First-principles data

HSE06-D3//r2SCAN+rVV10 run on SiCl4 on pristine cubic (bixbyite) Y2O3(111), associative (non-dissociative) adsorption at 0.52 nm⁻² (remark: not checked against measurements; at best metastable, as a reacted form is lower in r2SCAN+rVV10) finished: adsorption energy (negative if bound) = -0.96 eV
optB88-vdW//rev-vdW-DF2 run on N2H4 on the (111) surface of iridium precovered with 3.9 NH species per nm², slab area 1.03 × 10⁻¹⁴ cm² per cell (remark: the same calculation in rev-vdW-DF2 missed its lab check on clean surfaces; the layer has a lower arrangement that the search missed; the search may have missed a lower arrangement of the layer) finished: adsorption energy (negative if bound) = -1.22 eV, change in adsorption energy from the clean surface (positive if weaker) = 0.43 eV
ωB97M-V//r2SCAN+rVV10 run on NH3(ads) on bare α-phase Al2O3(0001), associative (non-dissociative) adsorption at 0.73 nm⁻² finished: adsorption energy (negative if bound) = -1.78 eV
HSE06-D3//r2SCAN+rVV10 run on atomic F adsorbed on 4H-SiC(000-1), with one H on each top C atom, surface coverage 1.02 /nm² (remark: not checked against measurements; a bond of the surface opens) finished: adsorption energy (negative if bound) = -2.56 eV, adsorption energy (against half a free F2 molecule) = -1.79 eV
RPA@PBEsol//r2SCAN+rVV10 run on NH3 adsorbed at the bare (110) facet of GaAs, associative (non-dissociative) adsorption at 0.74 nm⁻² (remark: this method missed its lab check) finished: adsorption energy (negative if bound) = -1.19 eV
RPBE-D3//r2SCAN+rVV10 run on XeF2 on the Si(100)-(2×1):F surface, one F on every dimer atom, associative (non-dissociative) adsorption at 0.85 nm⁻² (remark: not checked against measurements; at best metastable, as a reacted form is lower in r2SCAN+rVV10) finished: adsorption energy (negative if bound) = -0.43 eV
rev-vdW-DF2 run on SF4/Cu(111), clean surface, associative (non-dissociative) adsorption at 1.14 nm⁻² (remark: the same calculation in r2SCAN+rVV10 missed its lab check) finished: adsorption energy (negative if bound) = -0.23 eV
vdW-DF2 run on RuCpEt(CO)2 adsorbed on Ru(0001), with a quarter layer of O in hcp hollows (2×2), associative (non-dissociative) adsorption at 0.99 nm⁻² (remark: not checked against measurements; at best metastable, as a reacted form is lower in r2SCAN+rVV10) finished: adsorption energy (negative if bound) = -0.60 eV
rev-vdW-DF2//r2SCAN+rVV10 run on C2H4 on H-terminated Si0.5Ge0.5(100)-(2×1), with one H per dimer atom, associative (non-dissociative) adsorption at 0.82 nm⁻² (remark: not checked against measurements; one random arrangement of the alloy; at best metastable, as a reacted form is lower in r2SCAN+rVV10) finished: adsorption energy (negative if bound) = -0.16 eV
r2SCAN+rVV10 run on ClF3 on F-terminated monoclinic HfO2(-111), 18.3 F per nm², associative (non-dissociative) adsorption at 0.76 nm⁻² (remark: not checked against measurements; partly dissociated, with a bond stretched by over 18%; the surface is metastable, as it has a lower form; a bond of the surface opens) finished: adsorption energy (negative if bound) = -1.02 eV
optB88-vdW//rev-vdW-DF2 run on SiCl4 adsorbed on Co/Si-terminated CoSi2(110) (remark: the same calculation in rev-vdW-DF2 missed its lab check) finished: adsorption energy (negative if bound) = -0.53 eV, formation energy (against HCl(g), SiH4(g) and H2(g)) = -3.79 eV
HSE06-D3//r2SCAN+rVV10 run on O2 on a hydroxylated hexagonal La2O3(0001) slab with 10.0 surface OH per nm², associative (non-dissociative) adsorption at 0.83 nm⁻² (remark: not checked against measurements; one of several forms of this termination; the surface is metastable, as it has a lower form) finished: adsorption energy (negative if bound) = -0.13 eV